Calculated properties

Pd2HfSb (P6_3/mmc, hexagonal) was studied in r2SCAN meta-GGA, where its shear modulus equals 38.2 GPa, its Young's modulus equals 106 GPa, its Poisson ratio equals 0.38, its density equals 11.5 g/cm³, its hydrostatic bulk modulus equals 150 GPa and its universal anisotropy index equals 0.34.